## β-gallia (C2/m), complex formed by a substitutional tin impurity at the gallium site and a substitutional carbon impurity at the oxygen site, charge state -1, 4-fold coordinated O site and 6-fold coordinated Ga site, C1 symmetry
HSE06 at r2SCAN's lattice results
⟨d(C–Ga)⟩ over 2 Ga neighbors of the defect C: 1.903 angstrom